Simulation summary

- hexagonal MnYC<sub>2</sub> (No. 194): HSE06 (remark: doubtful: it includes the strain energy of another functional's geometry) E<sub>f</sub> -0.15 eV/atom
- rhombohedral Fe<sub>9</sub>Mo<sub>2</sub>Sc (No. 166): PBEsol cell parameter a 4.663 Å, lattice parameter c 22.86 Å
- trigonal AlCu<sub>3</sub> (No. 156): PBEsol E<sub>f</sub> -0.04 eV/atom; vs lab value: AlCu3 (phase not stated): formation enthalpy -16.8 kcal/mol (298 K)
- tetragonal GaZn<sub>2</sub>Hf<sub>2</sub> (No. 127), (100) face, 9.6 Å slab: r2SCAN E<sub>vac</sub> − E<sub>F</sub> 3.67 eV